DFT results

When C13H12AlCl3N2 (P-1) is calculated with r²SCAN+rVV10, the mean Bader basin volume V_Bader of N is 15.0 Å³, the mean Bader basin volume V_Bader of H is 6.1 Å³, the mean Bader basin volume V_Bader of Al is 4.3 Å³, the mean Bader basin volume V_Bader of C is 11.0 Å³ and the mean Bader basin volume V_Bader of Cl is 34.7 Å³.
When orthorhombic Al5CrMn6 (Cmmm) is calculated with r²SCAN, the mean Bader basin volume V_Bader of Cr is 13.3 Å³, the mean Bader basin volume V_Bader of Mn is 15.4 Å³ and the mean Bader basin volume V_Bader of Al is 11.6 Å³.
We ran r²SCAN on Mg2Ir5SnB2 (P4/mbm) and found that its mean Bader basin volume V_Bader of Mg is 5.3 Å³, its mean Bader basin volume V_Bader of Ir is 20.0 Å³, its mean Bader basin volume V_Bader of Sn is 13.8 Å³ and its mean Bader basin volume V_Bader of B is 6.4 Å³.
When cubic Cu3Pr3Sb4 (I-43d) is calculated with r²SCAN, the mean Bader basin volume V_Bader of Pr is 20.8 Å³, the mean Bader basin volume V_Bader of Cu is 16.2 Å³ and the mean Bader basin volume V_Bader of Sb is 31.1 Å³.
When orthorhombic Fe2Ga3Mn (Cmmm) is calculated with r²SCAN, the mean Bader basin volume V_Bader of Mn is 11.9 Å³, the mean Bader basin volume V_Bader of Fe is 12.4 Å³ and the mean Bader basin volume V_Bader of Ga is 14.2 Å³.
We ran r²SCAN on trigonal FeLa6S14Sn2 (P3) and found that its mean Bader basin volume V_Bader of La is 20.9 Å³, its mean Bader basin volume V_Bader of Fe is 11.6 Å³, its mean Bader basin volume V_Bader of Sn is 16.8 Å³ and its mean Bader basin volume V_Bader of S is 27.9 Å³.
We ran r²SCAN on orthorhombic Al5Fe6Mo (Cmmm) and found that its mean Bader basin volume V_Bader of Mo is 14.9 Å³, its mean Bader basin volume V_Bader of Fe is 16.7 Å³ and its mean Bader basin volume V_Bader of Al is 6.8 Å³.
When orthorhombic Bi3HfSr (Pbcm) is calculated with r²SCAN+rVV10, the mean Bader basin volume V_Bader of Sr is 21.0 Å³, the mean Bader basin volume V_Bader of Hf is 17.2 Å³ and the mean Bader basin volume V_Bader of Bi is 39.4 Å³.
When K3AuTe (Cmcm) is calculated with r²SCAN+rVV10, the mean Bader basin volume V_Bader of K is 23.9 Å³, the mean Bader basin volume V_Bader of Au is 47.2 Å³ and the mean Bader basin volume V_Bader of Te is 65.0 Å³.
When Ho2Mo2C3 (C2/m) is calculated with r²SCAN, the mean Bader basin volume V_Bader of Ho is 15.1 Å³, the mean Bader basin volume V_Bader of Mo is 16.5 Å³ and the mean Bader basin volume V_Bader of C is 13.0 Å³.
When orthorhombic samarium nickel oxide is calculated with r²SCAN+U, the mean Bader basin volume V_Bader of Sm is 14.3 Å³, the mean Bader basin volume V_Bader of Ni is 7.3 Å³ and the mean Bader basin volume V_Bader of O is 11.1 Å³.
We ran r²SCAN+U+rVV10 on monoclinic Br8Mn2Tl3 (C2/m) and found that its mean Bader basin volume V_Bader of Tl is 32.5 Å³, its mean Bader basin volume V_Bader of Mn is 14.4 Å³ and its mean Bader basin volume V_Bader of Br is 39.0 Å³.